{"compound": "non-crystalline SiO2 with 4.1 surface OH groups per square nanometer", "system": "reaction O-H* + HfCp(NMe2)3 → O-Hf(C5H5)(NMe2)2* + HNMe2 (HfCp(NMe2)3 = (cyclopentadienyl)tris(dimethylamido)hafnium) at a full inhibitor layer of butyltrihydroxysilane (bound by Si(nBu)(OH)3 + H* → SiC4H11O2* + H2O; 2.8 per nm²), A = 1.45 nm² per cell", "method": "HSE06-D3(BJ)//r2SCAN+rVV10", "remark": "not checked against measurements; one patch of a glass that a learned potential made; the separated products may be too high; the slab has a lower form", "reaction energy (from the separated reactants to the separated products) [eV]": -0.20}